| compound | system | method | calculated Γ-point band gap (68-atom sheet supercell) [eV] |
|---|---|---|---|
| one N2 molecule on a substrate-free single-layer h-BN nanosheet with a triangular N-centered tetravacancy lined by 6 O atoms in place of the original rim atoms | in its physisorption well | HSE06-D3(BJ) on r2SCAN+rVV10 geometries | 5.86 |